DFT results

ωB97M-V//r2SCAN+rVV10 predicts that the reaction Hf(hfac)2* + Hhfac(g) → Hf(hfac)3* + H* (on O) at a top Hf atom (originally bonded to 6 O) on m-HfO2(-111), clean surface (1.31 nm² surface cell) (remark: not checked against measurements; a state may be metastable; crowded by its periodic images; the last uptake includes an O atom's return to its site) has a ligand-uptake reaction energy of 0.03 eV.

r2SCAN+rVV10 gives the reaction HfH3* + F* + H2(g) → HfH4* + HF(g) at a top Hf atom (originally bonded to 6 F) on HfF4(100) surface (1.52 nm² surface cell) (remark: not checked against measurements) a ligand-uptake reaction energy of 2.13 eV.

HSE06-D3(BJ)//r2SCAN+rVV10 predicts that the reaction Hf(N2H4)* + N2H4(g) → Hf(N2H4)2* at a top Hf atom (originally bonded to 4 O and 3 Cl) on chlorine-terminated m-HfO2(-111) with a Cl surface density of 9.2 nm⁻² (1.31 nm² surface cell) (remark: not checked against measurements; includes the strain of a crowded layer; may include a rearrangement of the surface) has a ligand-uptake reaction energy of -1.07 eV.

r2SCAN+rVV10 gives the reaction Ba(acac)* + F* + Hacac(g) → Ba(acac)2* + HF(g) at a top Ba atom (originally bonded to 7 F) on BaF2(111) (1.48 nm² cell) (remark: not checked against measurements) a ligand-uptake reaction energy of 0.14 eV.

rev-vdW-DF2//r2SCAN+rVV10 predicts that the reaction Mg* + F* + Al(CH3)3(g) → Mg(CH3)* + AlF(CH3)2(g) at a top Mg atom (originally bonded to 5 F) on MgF2(110) (1.58 nm² cell) (remark: not checked against measurements; a state may be metastable) has a ligand-uptake reaction energy of 1.37 eV.

r2SCAN+rVV10 gives the reaction Si* + iPrOH(g) → Si(OiPr)* + H* (on O) at a top Si atom (originally bonded to 4 O) on amorphous SiO2 (1.4 free OH per nm²) (1.45 nm² surface cell) (remark: not checked against measurements; one patch of a glass that a learned potential made; the site is in a strained three-membered ring; the surface is metastable, as it has a lower form) a ligand-uptake reaction energy of -2.03 eV.

RPBE//r2SCAN+rVV10 predicts that the reaction Al(acac)2* + F* + Sn(acac)2(g) → Al(acac)3* + SnF(acac)(g) at a top Al atom (originally bonded to 5 F) on alpha-AlF3(11-20) (1.39 nm² surface cell) (remark: not checked against measurements; a state may be metastable) has a ligand-uptake reaction energy of 1.43 eV.

HSE06-D3(BJ)//r2SCAN+rVV10 predicts that the reaction Ga(CH3)2* + F* + Al(CH3)3(g) → Ga(CH3)3* + AlF(CH3)2(g) at a top Ga atom (originally bonded to 3 N and 3 F) on GaN(0001), with three F for every four top Ga atoms (1.40 nm² surface cell) (remark: not checked against measurements; a state may be metastable; the polar slab has an unscreened field) has a ligand-uptake reaction energy of -0.38 eV.